According to mBEEF, orthorhombic BaMgP2Sr in Cmc2_1 (remark: doubtful: it includes the strain energy of another functional's geometry) has a ΔEf of -1.22 eV per atom.
According to HSEsol, monoclinic Ge3Si in C2/m has a calculated E_gap of 0.92 eV.